Computed values

Calculations on monoclinic Sn₃Ge₃Se₂S₂Te₂ in Cm, No. 8 with DFT-PBEsol (remark: doubtful: the cells may differ in a second way, such as a distortion that only some of them made, so their differences needn't come from the stated change) yield a lattice constant a of 18.06 Å and an angle β between the conventional lattice vectors a and c of 103.7 deg.
Calculations on orthorhombic PtNb in Amm2, No. 38 (+0.5% strain applied along the [001] axis) with DFT-r2SCAN yield a lattice constant a of 4.666 Å, a length of lattice vector b of 8.313 Å, a c of 5.143 Å, a density of 14.38 g/cm^3, an average nearest-neighbor distance of 2.719 Å and a shortest bond length from Nb to its first coordination sphere of 2.689 Å.